Calculated properties

loss of CO from CoF(CO)2 to give CoF(CO) in the gas phase by PBE0-D3(BJ)//ωB97X-D3(BJ) (remark: not checked against measurements) => bond dissociation energy at 0 K 0.92 eV